Calculated properties

With HSE06 on r2SCAN geometries, we obtain for an O atom (bonded to 1 Ga and 2 Zn; 3.74 Å from the defect) at interstitial H (charge +1; as a hydroxyl; nearest metals Ga at 2.5 Å, Zn at 2.7 Å, Zn at 2.7 Å, In at 2.8 Å and Zn at 2.8 Å) in amorphous InGaZnO4 generated with a cooling rate of 3 K/ps (remark: such values missed their lab check; a learned potential made the glass) an oxygen-17 quadrupolar coupling C_Q of 3.93 MHz. With r2SCAN with semicore states, we obtain for an O atom (bonded to 1 In and 2 Ga at 1.82 to 2.04 Å) in amorphous ternary oxide containing indium and gallium in a mole ratio of 1 to 2 (quenched sample no. 2, free of defects) (remark: such values missed their lab check; a learned potential made the glass) an oxygen-17 quadrupolar coupling C_Q of 5.46 MHz. Calculations on an O atom (bonded to 1 In, 1 Ga and 2 Zn; 3.06 Å from the defect) at interstitial H (charge -1; as H on metal; nearest metals Zn at 1.6 Å, Ga at 1.8 Å, Zn at 2.8 Å, Zn at 2.9 Å and Ga at 2.9 Å) in amorphous multicomponent oxide with In, Ga and Zn cations in a mole ratio of 1:3:2 with HSE06 on r2SCAN geometries (remark: such values missed their lab check; a learned potential made the glass; usually not the lowest form at this charge) yield an oxygen-17 quadrupolar coupling C_Q of -1.52 MHz.